First-principles data

Q: What does optB88-vdW on rev-vdW-DF2 geometries give for an ordered monolayer of the phosphonic acid C2H7O3P (R-PO(OH)2 → RPO3H* + ½ H2, R = ethyl) on bare Cu(100) substrate (3.94 molecules per nm², 1 per cell) (remark: this kind of calculation missed its lab check; such changes were mostly too negative; noisy by about 0.05 eV)?
A: The change in work function on coating is -1.26 eV.

Task: estimate the rev-vdW-DF2 result for an ordered monolayer of the amine C4H11N (R-NH2 → RNH2*, R = butyl) on bare α-Al2O3(0001) (5.11 molecules per nm², 1 per cell) (remark: this kind of calculation missed its lab check; such changes were mostly too negative).
Answer: change in work function on coating (the step in the vacuum level, with no band bending) -3.68 eV

Q: What does optB88-vdW on rev-vdW-DF2 geometries give for an ordered monolayer of the phosphonic acid C12H27O3P (R-PO(OH)2 → RPO3H* + ½ H2, R = dodecyl) on bare (100)-oriented TiN surface (4.48 molecules per nm², 2 per cell) (remark: this kind of calculation missed its lab check; such changes were mostly too negative; noisy by about 0.05 eV)?
A: The change in work function on coating is 0.44 eV.

Task: estimate the optB88-vdW on rev-vdW-DF2 geometries result for an ordered monolayer of the phosphonic acid C2H7O3P (R-PO(OH)2 → RPO3H* + ½ H2, R = ethyl) on bare W(110) substrate (4.72 molecules per nm², 1 per cell) (remark: this kind of calculation missed its lab check; such changes were mostly too negative; noisy by about 0.05 eV).
Answer: change in work function on coating -3.09 eV

Q: What does rev-vdW-DF2 give for an ordered monolayer of the thiol C12H26S (R-SH → RS* + H*, R = dodecyl, H* on a surface anion) on bare anatase TiO<sub>2</sub>(101) slab (2.58 molecules per nm², 1 per cell) (remark: this kind of calculation missed its lab check; such changes were mostly too negative; protons moved, so the layer isn't quite the equation's product)?
A: The change in work function on coating (the step in the vacuum level, with no band bending) is -1.25 eV.

Task: estimate the optB88-vdW on rev-vdW-DF2 geometries result for an ordered monolayer of the phosphonic acid C11H25O3P (R-PO(OH)2 → RPO3H* + ½ H2, R = undecyl) on bare Ru(0001) substrate (3.17 molecules per nm², 1 per cell) (remark: this kind of calculation missed its lab check; such changes were mostly too negative; noisy by about 0.05 eV).
Answer: change in work function on coating -2.22 eV

Task: estimate the optB88-vdW on rev-vdW-DF2 geometries result for an ordered monolayer of the thiol C2H6S (R-SH → RS* + ½ H2, R = ethyl) on bare Mo(110) substrate (4.09 molecules per nm², 2 per cell) (remark: this kind of calculation missed its lab check; such changes were mostly too negative; noisy by about 0.05 eV).
Answer: change in work function on coating -1.86 eV

Q: What does rev-vdW-DF2 give for an ordered monolayer of the phosphonic acid C4H11O3P (R-PO(OH)2 → RPO3H* + H*, R = butyl, H* on a surface anion) on bare m-WO<sub>3</sub>(001) surface (1.84 molecules per nm², 1 per cell) (remark: this kind of calculation missed its lab check; such changes were mostly too negative; protons moved, so the layer isn't quite the equation's product)?
A: The change in work function on coating (the step in the vacuum level, with no band bending) is -1.19 eV.

Task: estimate the optB88-vdW on rev-vdW-DF2 geometries result for an ordered monolayer of the alcohol C8H18O (R-OH → RO* + H*, R = octyl, H* on a surface anion) on bare m-HfO<sub>2</sub>(-111) surface (4.58 molecules per nm², 2 per cell) (remark: this kind of calculation missed its lab check; such changes were mostly too negative; protons moved, so the layer isn't quite the equation's product).
Answer: change in work function on coating (the step in the vacuum level, with no band bending) -1.50 eV

Task: estimate the rev-vdW-DF2 result for an ordered monolayer of the thiol C4H10S (R-SH → RS* + H*, R = butyl, H* on a surface anion) on bare (111)-oriented Cu<sub>2</sub>O surface (3.23 molecules per nm², 1 per cell) (remark: this kind of calculation missed its lab check; such changes were mostly too negative; a non-stoichiometric surface may be more stable; includes a rearrangement of the surface).
Answer: change in work function on coating (the step in the vacuum level, with no band bending) -1.35 eV

Task: estimate the r2SCAN+rVV10 on rev-vdW-DF2 geometries result for an ordered monolayer of the silanetriol C12H25F3O3Si (O-H* + R-Si(OH)3 → O-Si(OH)2R* + H2O, R = 12,12,12-trifluorododecyl) on (101) face of α-cristobalite (SiO<sub>2</sub>) bearing 4.9 single silanol groups per square nanometre (2.45 molecules per nm², 1 per cell) (remark: this kind of calculation missed its lab check; such changes were mostly too negative; the silanes aren't cross-linked).
Answer: change in work function on coating (the step in the vacuum level, with no band bending) 0.39 eV